DFT-r2SCAN predicts that the (10-10) facet of yttrium palladium gallium germanide Y3Pd2Ga3Ge (No. 189) (19.1 Å film) has an average nearest-neighbor distance of 2.766 Å, a vertical distance between the film's topmost and bottommost nuclei of 17.67 Å and a shortest nearest-neighbor distance of 2.626 Å.